With HSE06, we obtain for Cr on B's site in zinc-blende BP (F-43m) (charge -1) (remark: from a small supercell, whose images affect the defect strongly) an isotropic on-site force constant of Cr of 26.3 eV/Å².